First-principles data

## Ca$_{2}$Mg$_{2}$AgAu$_{3}$Zn$_{2}$ [C2]
r²SCAN results
density of states within about 0.4 eV of the Fermi level: 0.414 states/eV per atom
highest zone-centre vibration of the computed cell: 255.3 cm⁻¹
energy of mixing from CaMgAu2Zn and CaMgAg2Zn in the I-4m2 structure: -1.533 meV/atom

## V9Ti2Re [Cmmm], +1% biaxial strain in the (010) plane
DFT-LDA results
density of states within about 0.4 eV of the Fermi level: 1.510 states/eV per atom